DFT results

compound & space group & case & theory & formation energy [eV] \\
\hline
monoclinic Al2 Ga5 In1 P8 & Pm, No. 6 & neutral gallium vacancy (site 3 of 5), 32-atom cell, from the pure elements & r2SCAN & 4.65 \\